Computed values

Crystal  Symmetry  System  Functional  Remark  Result
bare copper(111)  -  reaction Ru(EtCp)2 → Ru(EtCp)* + EtCp* (Ru(EtCp)2 = bis(ethylcyclopentadienyl)ruthenium) at a full inhibitor layer of iodoethane (bound by EtI → C2H5* + I*; 2.7 per nm²), less one molecule per cell,, 1.48 nm² supercell  r2SCAN+rVV10  an unconfirmed saddle; the inhibitors move aside, over an unknown barrier  reacting Ru-C distance at the transition state (shortest of 5) 3.39 Å; reacting Ru-C distance at the transition state (longest of 5) 4.31 Å; reacting Ru-Cu distance at the transition state 2.52 Å; reacting C-Cu distance at the transition state 2.05 Å
OH-terminated α-cristobalite SiO2(101) (4.9 single silanols/nm²)  -  etch step (*O)2(*S)SiF + H2O(g) → (*O)(*S)SiF(OH) + *OH (H2O breaking the Si-O back bond; S in place of one of the site's O neighbours), 1.63 nm² surface cell  transition-state theory on rev-vdW-DF2//r2SCAN+rVV10  r2SCAN+rVV10 missed its lab check on barriers  log10 of the rate of crossing the barrier in s⁻¹ (from the gas at 1 Torr, per free site, 25 °C) -17.7; log10 of the rate of crossing the barrier in s⁻¹ (from the gas at 1 Torr, per free site, 250 °C) -9.3; log10 of the rate of crossing the barrier in s⁻¹ (from the gas at 1 Torr, per free site, 600 °C) -4.8; log10 of the rate constant of crossing the barrier in s⁻¹ (from the adsorbed state, 25 °C) -16.5; log10 of the rate constant of crossing the barrier in s⁻¹ (from the adsorbed state, 250 °C) -4.4; log10 of the rate constant of crossing the barrier in s⁻¹ (from the adsorbed state, 600 °C) 2.0
(-111)-oriented monoclinic HfO2 after surface hydroxylation (2.3 × 10¹⁴ terminal and 2.3 × 10¹⁴ bridging OH groups/cm²)  -  adsorbed product of the step O-H* + Si(OEt)4 → O-Si(OEt)3* + EtOH, adsorption density 0.76 nm⁻²  r2SCAN on r2SCAN+rVV10 geometries  the product may have lower forms  shift of the vacuum level by the adsorbate (relative to the adsorbate-free surface) -0.39 eV
isolated neutral P–Pt atom pair  -  lowest state found, a positive value means Pt is the positive end of the dipole  scalar-relativistic r2SCAN  -  dipole moment (2 Å apart) 0.47 D
HfO2 (polar orthorhombic Pca2₁) doped with Ba on 3.12% of the cation sublattice and charge-balanced by vacancies on 1.56% of O sites  -  (001) epitaxial film, biaxial strain of -3%, alloy modelled by one Hf31BaO63 SQS, spatially uniform switching where the spacer layers turn polar and the polar layers turn into spacers  GGA-PBEsol  not checked against measurements  switching barrier 97.9 meV per formula unit; energy of the reversed state relative to the start, with the dopants left in place 41.0 meV per formula unit; spontaneous polarization (half the charge switched along c) 58.8 μC/cm²
CNH/Rh(111) adsorption system  -  -  r2SCAN+rVV10//rev-vdW-DF2  the same calculation in rev-vdW-DF2 missed its lab check; the slab's lower magnetic state isn't used  formation energy (against CH4(g), NH3(g) and H2(g)) 1.65 eV
Σ59 (7-13)[11-2] symmetric tilt grain boundary in CsCl-type RuAl  -  -  r²SCAN  -  shortest Al-Al distance 2.55 Å; shortest Al-Ru distance 2.38 Å; shortest Ru-Ru distance 2.30 Å
gas-phase reaction AsBr → As + Br  -  -  a collision-limit estimate on CCSD(T)//PBE0-D3(BJ)  not checked against measurements  log10 of an upper bound on the high-pressure rate constant in s⁻¹ (200 °C) -12.0; log10 of an upper bound on the high-pressure rate constant in s⁻¹ (300 °C) -7.4; log10 of an upper bound on the high-pressure rate constant in s⁻¹ (400 °C) -4.2
hexagonal La2O3  P-3m1  Si on La's site next to a vacancy of O, in its lowest form at each charge  r²SCAN  not checked against measurements  relaxation volume (charge +2, Fermi level at the valence band top) -0.5 Å³; relaxation volume (charge +2, Fermi level at the conduction band bottom) 0.1 Å³
interstitial O in amorphous In-Ga-Zn-O with an In:Ga:Zn atomic ratio of 2:1:2  -  at a site where it rests at charge 0 as a peroxide ion, with O bonded to Ga at 1.93 Å, In at 2.32 Å, In at 2.50 Å, and O bonded to Ga at 1.99 Å, Zn at 2.05 Å, Fermi level at the conduction band minimum, against ½O2  HSE06 (relaxed in HSE06)  a learned potential made the glass; not checked against measurements, and a related check on crystals missed; one site in one model  formation energy (charge 0) 0.92 eV
amorphous Si3N4 with 4.3 NH2 and 4.3 NH per nm²  -  reaction Hacac → acac* + H* (by O-H scission, opening one of the surface's Si-N bonds; Hacac = acetylacetone (enol)), 1.16 nm² cell  optB88-vdW//r2SCAN+rVV10  r2SCAN+rVV10 missed its lab check on barriers; its edge-sharing tetrahedra may be unusually reactive; one patch of a glass that a learned potential made; the slab has a lower form  activation barrier (from the adsorbed state) 0.36 eV; transition-state energy (relative to the separated reactants) -0.49 eV
amorphous InGaZnO4 quenched at 3 K/ps  -  O atom (bonded to 2 In and 1 Ga; 3.69 Å from the defect) at an O vacancy holding one H (charge +1; as H on metal; the missing O was bonded to 1 Ga and 3 Zn; nearest metals Ga at 1.8 Å, Zn at 1.9 Å, Zn at 2.9 Å, Zn at 3.1 Å and Ga at 3.3 Å)  r²SCAN  such values missed their lab check; a learned potential made the glass; includes a lasting rearrangement of the glass  quadrupole coupling C_Q of ¹⁷O 5.52 MHz; field-gradient asymmetry η 0.29
gas-phase dissociation Bi(NMe2) → Bi + NMe2  -  -  CCSD(T)//ωB97X-D3(BJ)  not checked against measurements; a ground state's spin is unsure  bond dissociation energy at 0 K 1.46 eV
Mo adatom on porous free-standing graphene lacking one six-atom ring, with 6 in-plane O atoms taking the place of the rim atoms  -  -  rev-vdW-DF2 on r2SCAN+rVV10 geometries  not checked against measurements  barrier to pass through the sheet from where it lands 0.05 eV; barrier to pass through the sheet from its deepest site 2.22 eV
Ni(tmeda) adsorbed on Al/Ni-terminated NiAl(110)  -  tmeda: tetramethylethylenediamine  rev-vdW-DF2  -  net Bader charge on the adsorbate -0.06 e; work function change on adsorption (one adsorbate per 0.94 nm²) -1.99 eV; highest harmonic wavenumber of the adsorbate 3032 cm-1
CH3C(CH3)O/Ru(0001) adsorption system  -  -  rev-vdW-DF2  this method missed its lab check on binding energies  harmonic free energy of adsorption at 10 Pa (200 °C) 0.28 eV; harmonic free energy of adsorption at 10 Pa (300 °C) 0.56 eV; harmonic free energy of adsorption at 10 Pa (400 °C) 0.84 eV
In-Ga-Zn oxide (amorphous, 4:1:1 metal atomic ratio)  -  In atom (bonded to 6 O at 2.10 to 2.28 Å), defect-free quenched configuration #4  LAK on r2SCAN geometries  such values missed their lab check, which had only other elements; a learned potential made the glass  quadrupole coupling C_Q of ¹¹⁵In -190 MHz
bixbyite In2O3(001) capped with amorphous Al2O3  -  Al atom (bonded to 6 O at 1.78 to 2.26 Å; 5.7 Å into the amorphous Al2O3 from the interface) in a stack  r2SCAN ΔSCF on HSE06 geometries  atoms' shifts narrowly missed their lab check; one small model of the interface; the frozen core made Al's shifts 12% off in test molecules  core-level Al 2p binding-energy shift (relative to the mean line inside the amorphous Al2O3) -0.52 eV
near-interfacial V_O in an amorphous SiO2/InGaZnO4 bilayer, both layers amorphous  -  depth in a-InGaZnO4 = 0.8 Å, relative to interface 1  HSE  one site in one model; one charge is only metastable; a lower structure may be missing; this method missed its lab check  transition level above valence band of amorphous InGaZnO4 (+2/+1) 3.78 eV
amorphous In-Ga-Zn oxide (In:Ga:Zn = 1:3:2)  -  O atom (bonded to 2 In and 2 Ga; 2.42 Å from the defect) at an O vacancy holding two H (charge 0; as two H on metals; the missing O was bonded to 1 In, 1 Ga and 2 Zn; nearest metals Zn at 1.7 Å, Ga at 1.9 Å, Zn at 2.3 Å, In at 2.4 Å and Zn at 3.5 Å)  HSE06 on r2SCAN geometries  such values missed their lab check; a learned potential made the glass  quadrupole coupling C_Q of ¹⁷O -1.65 MHz
ZrO2 (polar orthorhombic Pca2₁) doped with Yb on 6.25% of the cation sublattice and charge-balanced by vacancies on 1.56% of O sites  -  cell and ions relaxed to zero stress, single Zr30Yb2O63 SQS cell  r2SCAN+rVV10  not checked against measurements  mean optical permittivity 4.97
polar orthorhombic (Pca21) Hf0.5Zr0.5O2 with Y on 18.8% of the cation sites and compensating vacancies on 4.69% of the O sites  -  stress-free, one quasi-random Hf13Zr13Y6O61 cell  LDA  not checked against measurements; the polar phase is strongly distorted; a more distorted form of the stress-free polar phase is lower  Hill bulk modulus 204 GPa; Hill shear modulus 87 GPa
In-Ga-Zn oxide (amorphous, 2:1:3 metal atomic ratio)  -  In atom (bonded to 7 O; 3.86 Å from the defect) at interstitial H (charge -1; as H on metal; nearest metals Zn at 1.6 Å, Zn at 1.9 Å, Zn at 2.1 Å, Zn at 2.3 Å and Zn at 3.0 Å)  HSE06 on r2SCAN geometries  such values missed their lab check, which had only other elements; a learned potential made the glass; usually not the lowest form at this charge  quadrupole coupling C_Q of ¹¹⁵In 208 MHz
L12 Cu3Au  Pm-3m  (111) top surface, current in that plane and perpendicular to [10-1], single crystal with fully diffuse surfaces  r2SCAN + a Boltzmann size-effect model  not checked against measurements; its bulk resistivity comes from a calculation that missed its lab check  square-wire resistivity at 295 K (5 nm wide) 21.6 μΩ cm; square-wire resistivity at 295 K (10 nm wide) 12.4 μΩ cm; square-wire resistivity at 295 K (20 nm wide) 7.75 μΩ cm